Calculated properties

HSE06 hybrid DFT predicts that C1 La1 Ni2 P1 (No. 63) (remark: without LO-TO splitting) has a highest phonon wavenumber at q = 0 (without LO–TO splitting) of 667 cm⁻¹.